| compound | space group | system | theory | remark | substitution energy E_sub [eV] |
|---|---|---|---|---|---|
| Ti2MnRh2CoAl2 | P-4m2 | Ni substituting for Co, 1 in 4 | LAK | doubtful: it includes the strain energy of another functional's geometry | -0.2 |
| MgLaSn | P-62m, no. 189 | Zr_{La}, 1 in 9 | PET-OMat-S (machine-learned potential) | - | 1.5 |
| Rb2CaCdF6 | Fm-3m, no. 225 | In_{Cd}, 1 in 4 | DFT (LDA) | doubtful: it includes the strain energy of another functional's geometry | 0.6 |
| anti-CdI2-type Ti2O | P-3m1 | H substituting for O, 1 in 9 | DFT (PBEsol) | - | 4.7 |
| Ba2HfNbO6 | I4/mmm | F substituting for O, 1 in 18 | SevenNet-0 (machine-learned potential) | - | 0.7 |
| rock-salt InSe | - | Sr_{In}, 1 in 16 | r²SCAN+SOC | doubtful: it includes the strain energy of another functional's geometry | -3.0 |
| Y8C3NS4 | R-3m, no. 166 | Te_{S} (site 2 of 2), 1 in 8 | rVV10 | doubtful: it includes the strain energy of another functional's geometry | 2.8 |
| In4Se3S | - | Sb substituting for Se (site 3 of 3) in a sheet, 1 in 12 | DFT (PBEsol) | - | 2.2 |
| In6GaTe4Se3 | Cm, no. 8 | P_{Se} (site 3 of 3), 1 in 9 | DFT (PBEsol) | - | 0.7 |
| InAl6P4As3 | R3m | Ge substituting for P (site 3 of 4), 1 in 12 | SOGGA | doubtful: it includes the strain energy of another functional's geometry | 1.9 |
| V6GeSb | Pm-3, no. 200 | Si_{Ge}, 1 in 4 | r²SCAN+D3(BJ)+SOC | - | -0.5 |
| BaCa2Mg | P4/mmm, no. 123 | In_{Mg}, 1 in 8 | BEEF-vdW | doubtful: it includes the strain energy of another functional's geometry | -0.8 |
| Nb3Al2C | P4132, no. 213 | Re_{Nb}, 1 in 12 | AM05 | doubtful: it includes the strain energy of another functional's geometry | 1.0 |
| Fe3Ge | Fm-3m, no. 225 | Co_{Ge}, 1 in 8 | optB88-vdW | doubtful: it includes the strain energy of another functional's geometry | 0.5 |
| Cs2LiRhCl6 | P-3m1, no. 164 | S_{Cl}, 1 in 18 | DFT (PBEsol) | - | 2.2 |
| AlN | - | Pt_{Al}, 1 in 36 | PET-OMat-S (machine-learned potential) | - | 7.7 |